Simulation summary

the aqueous cleavage of the Si-F bond of Si(SiH3)3-F (a cluster model of silicon after a halogen's etch) by acid hydrolysis with H3O⁺, 3 further explicit waters, etchant at 1 mol/L, direct path with no adduct by LC-ωPBE-D3(BJ)/SMD//B3LYP-D4 (remark: this method missed its lab check; a structure keeps a stray imaginary mode; rough, as its top isn't a saddle; probably too high, as the hydronium must stay beside the bond) => Gibbs energy barrier at 25 °C (largest rise from the reactants or any minimum reached first) 87.8 kJ/mol, log10 of the Eyring rate per bond in s⁻¹ (25 °C, 1 mol/L of etchant) -2.6
Cl in place of Si at the (131) twin boundary in C54-phase TiSi2, 1.37 nm⁻² solute, setting a < b < c by PBEsol + Landauer transport (remark: the same calculation in r2SCAN missed its lab check on pure metals' clean boundaries; may not be converged) => specific resistance added to the clean boundary's 0 fΩ m², specific resistance 1.92 fΩ m², mean electron reflection probability 54.5 %, Landauer conductance per area 0.2838 ×10¹⁵ S/m²
gas-phase dissociation SnH(vinyl) → SnH + C2H3 by CCSD(T)//ωB97X-D3(BJ) (remark: not checked against measurements) => bond dissociation energy at 0 K 2.73 eV
PtF4 on the silicon-terminated PtSi(011) surface, Miller index referred to axes b < a < c by optB88-vdW//rev-vdW-DF2 (remark: the same calculation in rev-vdW-DF2 missed its lab check on binding energies) => harmonic free energy of adsorption at 10 Pa (200 °C) -4.34 eV, harmonic free energy of adsorption at 10 Pa (300 °C) -4.08 eV, harmonic free energy of adsorption at 10 Pa (400 °C) -3.83 eV
gaseous Rh(O)H, name: hydridooxorhodium by ωB97M-V//ωB97X-D3(BJ) => ground-state spin multiplicity 3
the gas-phase oxidative addition Rh(acac)(CO) + H2O → RhH(acac)(OH)(CO), acac: acetylacetonate by transition-state theory with Eckart tunneling on ωB97M-V//ωB97X-D3(BJ) (remark: this method missed its lab check on rates; may be far slower at low pressure) => log10 of the rate constant in cm³ molecule⁻¹ s⁻¹ (100 °C, high-pressure limit) -16.3, log10 of the rate constant in cm³ molecule⁻¹ s⁻¹ (200 °C, high-pressure limit) -15.8, log10 of the rate constant in cm³ molecule⁻¹ s⁻¹ (300 °C, high-pressure limit) -15.4, log10 of the rate constant in cm³ molecule⁻¹ s⁻¹ (400 °C, high-pressure limit) -15.1
gas-phase ion-pair formation e⁻ + 1,4-C6H4F2 → C6H3F2⁺ (SMILES Fc1[c]cc(F)cc1) + H⁻ + e⁻, parent molecule: 1,4-difluorobenzene by CCSD(T)//ωB97X-D3(BJ) (remark: not checked against measurements) => thermochemical threshold energy at 0 K 13.48 eV
gas-phase reaction [Be(NH2)2]2 → 2 Be(NH2)2 by a collision-limit estimate on CCSD(T)//PBE0-D3(BJ) (remark: not checked against measurements) => log10 of an upper bound on the high-pressure rate constant in s⁻¹ (200 °C) -4.0, log10 of an upper bound on the high-pressure rate constant in s⁻¹ (300 °C) -0.1, log10 of an upper bound on the high-pressure rate constant in s⁻¹ (400 °C) 2.7
the second transition state in the aqueous cleavage of the Si-O bond of SiF3-OPO(OH)2 (a cluster model of phosphosilicate glass) by HF with H3O⁺, 3 further explicit waters, etchant at 1 mol/L, its parts already together, associative path; at this point: Si-O forms by ωB97M-V/SMD//B3LYP-D4 => Si-O Wiberg bond order (bond to the leaving group) 0.51, intrinsic atomic orbital charge on the central Si 2.06 e, intrinsic atomic orbital charge on the leaving O -0.96 e, Si-O Wiberg bond order (forming bond) 0.06
reactant complex of the gas-phase oxidative addition Rh(MeCp) + HCl → RhH(MeCp)Cl, triplet state by ωB97M-V//ωB97X-D3(BJ) (remark: not checked against measurements) => enthalpy at 298 K relative to the separated reactants -45.6 kJ/mol
the gas-phase reaction RhCp(chd) → Rh(chd) + Cp, chd: 1,3-cyclohexadiene by a collision-limit estimate on ωB97M(2)//PBE0-D3(BJ) (remark: not checked against measurements; far from the other functionals; a structure keeps a stray imaginary mode) => log10 of an upper bound on the high-pressure rate constant in s⁻¹ (200 °C) -33.1, log10 of an upper bound on the high-pressure rate constant in s⁻¹ (300 °C) -23.7, log10 of an upper bound on the high-pressure rate constant in s⁻¹ (400 °C) -17.1
monoclinic hafnium oxide (P21/c), Fe at an interstitial site, defect charge -1, electron spin 1/2, point symmetry ~C1 by HSE06 hybrid DFT => net spin on all the Fe atoms 1.59 electrons, net spin on all the Hf atoms -0.46 electrons, net spin on all the O atoms -0.14 electrons
gaseous Al(NH2)3 by PBE0-D3(BJ) (remark: a structure keeps a stray imaginary mode) => dipole moment 0.01 D, HOMO energy -6.83 eV, computed HOMO-LUMO gap 6.29 eV, zero-point energy 199.8 kJ/mol, standard entropy at 298 K 329 J/(mol K), harmonic wavenumber of the strongest infrared band 884 cm-1
the gas-phase reaction YCp2(vinyl) → YCp2 + vinyl by a collision-limit estimate on PBE0-D3(BJ) (remark: not checked against measurements) => log10 of an upper bound on the high-pressure rate constant in s⁻¹ (200 °C) -17.5, log10 of an upper bound on the high-pressure rate constant in s⁻¹ (300 °C) -11.1, log10 of an upper bound on the high-pressure rate constant in s⁻¹ (400 °C) -6.7
gaseous tetrakis(dimethylamido)tin (Sn(NMe2)4), N atom (bonded to 2 C and Sn; one of 4 alike), single molecule in vacuum by PBEsol ΔSCF on r2SCAN+rVV10 geometries => core-level N 1s binding energy (from the vacuum level, calibrated to one measured line) 403.55 eV, core-level N 1s binding-energy shift (relative to N bonded to 3 H in gaseous NH3) -1.97 eV
amorphous SiO2 surface with an OH density of 4.1 nm⁻², reaction O-H* + Ru(EtCp)2 → O-Ru(EtCp)* + EtCpH (Ru(EtCp)2 = bis(ethylcyclopentadienyl)ruthenium) at a full inhibitor layer of tris(dimethylamino)(methyl)silane (bound by SiMe(NMe2)3 + H* → SiC5H15N2* + C2H7N; 1.4 per nm²), less one molecule per cell,, lateral cell area: 1.45 nm² by HSE06-D3(BJ)//r2SCAN+rVV10 (remark: not checked against measurements; one patch of a glass that a learned potential made; the slab has a lower form) => transition-state energy (relative to the separated reactants) 1.06 eV, activation barrier (from the adsorbed state) 2.31 eV, reaction energy (from the separated reactants to the adsorbed products) -0.07 eV, reaction energy (from the separated reactants to the separated products) 1.68 eV